r²SCAN+SOC predicts that a neutral missing C atom (next to 6 Ti) in Ti3MoC4 (R-3m) (32-atom supercell, referenced to the pure elements) has a formation energy E_f of 1.20 eV.

r2SCAN predicts that a neutral Ge-on-Cu antisite in SrCuGe (P63/mmc) (24-atom cell, from the pure elements) has a formation energy E_f of -1.16 eV.

LDA predicts that a neutral missing Cd atom (site 1 of 2) in MgCd2Zn2Se5 (R3m) (40-atom supercell, referenced to the pure elements) (remark: doubtful: it includes the strain energy of another functional's geometry) has a formation energy E_f of 3.29 eV.

vdW-DF-cx gives a neutral missing Zn atom (site 2 of 2) in ordered Cd0.5Zn0.5Se (R3m) (32-atom supercell, referenced to the pure elements) (remark: doubtful: it includes the strain energy of another functional's geometry) a formation energy E_f of 2.91 eV.